Simulation summary

With r²SCAN+rVV10, we obtain for tetragonal LiTlSe2 (I-42d) a theoretical bandgap of 1.18 eV. Calculations on monoclinic CoIr6Pt (C2/m) with r2SCAN yield a theoretical bandgap of 0.00 eV.